First-principles data

Crystal, Symmetry, System, Functional, Remark, Result
Nb2O8TiZn, "C2/c, #15", "(0 1 0) surface, against: Si", "band alignment (HSE06, as a correction to r2SCAN+rVV10)", -, "HSE06 conduction band offset at the most stable surface relative to Si 0.65 eV; HSE06 hole injection barrier from silicon at the most stable surface 2.73 eV; HSE06 carrier barrier min(ΔEc, ΔEv) from Si 0.65 eV"
As2CdO8Zr, "C2/m, #12", "(1 0 -1) surface, against: Si", "band alignment (HSE06, as a correction to r2SCAN+rVV10)", about 1.4 eV more on a face of like energy, HSE06 conduction band offset at the most stable surface relative to Si 0.60 eV
SrZrO3 (strontium zirconium oxide), "Pnma, #62", (0 1 0) surface, "band alignment (HSE06, as a correction to r2SCAN+rVV10)", from the mean of two faces 1.6 eV apart; about 1.6 eV less on a face of like energy, HSE06 conduction band offset at the most stable surface relative to Si 3.83 eV